Calculated properties

In₂S₃ (indium sulfide) [P6₁] was studied in r²SCAN+rVV10, where its mean electron effective mass equals 0.24 electron masses. Li₂EuGeSeS₃ [Cm] was studied in r2SCAN, where its mean electron effective mass equals 0.48 electron masses. Within r²SCAN+U, SrBiFeO₄ [P2₁/m] is found to have a mean electron effective mass of 1.60 electron masses. BaSr₂CdO₄ [Cmcm] was studied in r2SCAN, where its mean electron effective mass equals 0.46 electron masses. Within r2SCAN, parahilgardite (Ca₂B₅O₉Cl·H₂O) is found to have a mean electron effective mass of 0.61 electron masses. Within r2SCAN, LaBN₂ [R3̄c] is found to have a mean electron effective mass of 0.90 electron masses. C₂H₁₂FN₆O₃P [Cm] was studied in r²SCAN+rVV10, where its mean electron effective mass equals 1.00 electron masses. Within r2SCAN, pyrope (Mg₃Al₂Si₃O₁₂) is found to have a mean electron effective mass of 0.42 electron masses. LaPuO₂Te [I4mm] was studied in r2SCAN, where its mean electron effective mass equals 3.40 electron masses. Cr₂(PO₄)Br [P2₁/c] was studied in r²SCAN+U, where its mean electron effective mass equals 33.00 electron masses. Within r2SCAN, BaLa₂BeO₅ [P2₁/c] is found to have a mean electron effective mass of 3.10 electron masses. Within r2SCAN, CaPdO₃ [Pnma] is found to have a mean electron effective mass of 2.00 electron masses.